Computed values

clean (110)-oriented GaSb surface, neutral C atom on Sb's site, 1.58 nm² cell; r2SCAN+rVV10; mean length of the C atom's bonds to the host (in the top atomic layer): 1.98 Å; mean length of the C atom's bonds to the host (in the second atomic layer): 2.04 Å; mean length of the C atom's bonds to the host (in the third atomic layer): 2.06 Å; mean length of the C atom's bonds to the host (in the fourth atomic layer): 2.06 Å; mean length of the C atom's bonds to the host (in the sixth atomic layer): 2.06 Å